DFT results

OH-terminated 4H-SiC(0001), one OH per outermost Si atom, ordered monolayer of the aminosilane C16H21NSi (O-H* + R-SiMe2(NMe2) → O-SiMe2R* + HNMe2, R = biphenyl-4-yl), packing density 3.05 molecules/nm², 2 per supercell
functional: rev-vdW-DF2
remark: this kind of calculation missed its lab check; on the hexagonally stacked one of this polytype's two terraces
d_SAM (top uncoated-surface atom to top adsorbate atom, excl. H): 8.9 Å

oxygen interstitial close to the amorphous ZrO2/amorphous Al2O3 interface, z = 3.2 Å into a-ZrO2 (z = 0 at interface 2), nearest bonded atoms 2 O at q = +2 and 3 Zr at q = -2
functional: DFT-r2SCAN
remark: one site in one model; a metastable level in HSE06; the glass itself may hold the carrier; the defect moves or rebonds away from this site; its depth differs with its charge; the same calculation in HSE06 missed its lab check
thermodynamic transition level ε(-1/-2) relative to the valence band maximum of amorphous ZrO2: 0.98 eV

interstitial O near the interface of Al2O3 on cation-terminated In0.5Ga0.5As(001), 5.8 Å into the amorphous Al2O3 from interface 1, the upper cation-terminated (001) face of In0.5Ga0.5As against Al2O3, bonded to 2 Al + 1 O at charge 0, bonded to 3 Al at charge -2
functional: DFT-r2SCAN
remark: one site in one model; shallow levels aren't counted; includes a wider rearrangement of the stack
charge state stable throughout the band gap of In0.5Ga0.5As: -2 e

single Cu adatom on Al(111) with Pb in a quarter of its top layer
functional: r2SCAN+rVV10
remark: the added element's arrangement is assumed
adatom–Al bond length (shortest) at the lowest-barrier diffusion transition state: 2.33 Å
height above the topmost atom of the clean surface at the saddle point of the lowest-barrier hop: 0.84 Å
net Bader charge at the saddle point of the lowest-energy hopping path: -0.45 e
adatom local spin magnetic moment, magnitude, by Hirshfeld analysis at the saddle of the minimum-barrier hop: 0.00 Bohr magnetons

the reaction Hf(NH)Cl2* → HfCl2* + NH* on Hf/N-terminated HfN(100)
functional: RPBE//rev-vdW-DF2
remark: this method puts whole depositions too far uphill
ΔE of reaction with adsorbates at infinite separation: 1.22 eV

restructured a-Si3N4 bearing F and NH, with 6.9 HF nm⁻² adsorbed, periodic surface cell, 1.16 nm² in area
functional: r2SCAN+rVV10
remark: a rebuilt layer, which a real surface needn't reach; one patch of a glass that a learned potential made
modification-induced vacuum level shift, measured against the potential deep inside the slab: -0.17 eV

a-InZnO (In:Zn = 1:1), Zn atom (bonded to 4 O; 3.05 Å from the defect) at an O vacancy holding one H (charge +1; as H on metal; the missing O was bonded to 2 In and 2 Zn; nearest metals Zn at 1.9 Å, In at 2.1 Å, In at 2.2 Å, Zn at 2.3 Å and Zn at 3.0 Å)
functional: DFT-r2SCAN
remark: not checked against measurements; a learned potential made the glass; without the cell's charged background, about 0.2 eV higher per unit of positive charge; with the core hole its sign may differ
initial-state contribution to the Zn 1s binding energy shift from the average over Zn atoms in the defect-free film: 0.15 eV
initial-state Zn 1s core-level binding energy shift relative to the same atom in the defect-free structure: -0.09 eV

p(2×2) asymmetric-dimer reconstruction of clean Si(100), C atom (bonded to H, 2 C and Pt; one of 2 alike) of intact adsorbed Pt(MeCp)Me3, adsorbed at a surface density of 0.85 × 10¹⁴ per cm²
functional: r2SCAN ΔSCF on r2SCAN+rVV10 geometries
remark: not checked against measurements; partly dissociated, with a bond stretched by over 18%; at best metastable, as a reacted form is lower
core-level C 1s binding-energy shift (relative to C bonded to H, 2 C and Pt in gaseous Pt(MeCp)Me3, a mean over 2 such atoms): -0.41 eV
initial-state part of the C 1s shift (relative to C bonded to H, 2 C and Pt in gaseous Pt(MeCp)Me3, a mean over 2 such atoms): 1.02 eV
final-state (screening) part of the C 1s shift (relative to C bonded to H, 2 C and Pt in gaseous Pt(MeCp)Me3, a mean over 2 such atoms): -1.43 eV